Q: What does PBEsol give for Al3ScO6 in Cm, No. 8?
A: The harmonic mean of the directional hole effective masses is 2.148 m_0.

Q: What does PBEsol give for ordered W0.5Mo0.5O3 in P2_1, No. 4 (+1% biaxial strain in the (001) plane)?
A: The E_strained − E_unstrained is 0.669 meV atom⁻¹ and the ⟨σ_∥⟩ (tension positive) is 1.348 GPa.

Q: What does PET-OMAD-S (machine-learned potential) give for ordered Cu2Ge0.5Si0.5Sb2 in Amm2, No. 38 (remark: doubtful: it relaxed to a cell whose proportions differ from the given one's by over 8%)?
A: The volume per atom is 20 Å3/atom.

Task: estimate the PBEsol result for ordered PdGe0.25Si0.75 in Pm, No. 6.
Answer: ΔE_f -0.6 eV atom⁻¹

Task: estimate the r²SCAN result for PdPtTi2Si2 in Pmn2_1, No. 31.
Answer: unit-cell parameter a 3.785 Å, b 6.346 Å, unit-cell parameter c 7.366 Å, calculated density 8.511 g cm⁻³, mean NN distance 2.479 Å and shortest bond length from Si to its first coordination sphere 2.396 Å

Task: estimate the PET-MAD-S 1.6 (machine-learned potential) result for ordered YGa0.75Al0.25N2 in P-4, No. 81.
Answer: Hill-averaged shear modulus G_H 56.59 GPa, isotropic Young's modulus in the Voigt–Reuss–Hill (VRH) scheme 149.9 GPa, c11 269.4 GPa, c12 100.7 GPa, c13 127.5 GPa and c33 131.9 GPa

Q: What does PBEsol give for HfTiCN in R3m, No. 160?
A: The unit-cell parameter a is 3.126 Å, the unit-cell parameter c is 15.25 Å, the calculated density is 9.744 g cm⁻³, the mean NN distance is 2.187 Å, the shortest bond length from Hf to its first coordination sphere is 2.240 Å and the maximum distance from Hf to its first-shell neighbors is 2.244 Å.

Task: estimate the PET-MAD-S 1.6+D3(BJ) (machine-learned potential) result for SnSSe in P-3m1 (remark: without LO-TO splitting).
Answer: highest-frequency Γ mode without LO–TO splitting 338 cm^-1

Task: estimate the MACE-MPA-0+D3(BJ) (machine-learned potential) result for ordered YSc0.5In0.5N2 in P2/m, No. 10.
Answer: volume per atom 13 Å3/atom

Q: What does PBE+D3(BJ) give for SnNbS4 in C2/m, No. 12 (+0.8% biaxial strain in the (100) plane)?
A: The volume per atom is 21 Å3/atom.

Q: What does PBEsol give for MgSr2B2S6 in C2/m, No. 12?
A: The ΔE_f is -1.2 eV atom⁻¹.

Task: estimate the PBE result for Cu7AgO4 in R-3m, No. 166 (-4.5% uniaxial strain along [1-100]).
Answer: E_strained − E_unstrained 2.045 meV atom⁻¹ and uniaxial stress (+ tensile, − compressive) -0.946 GPa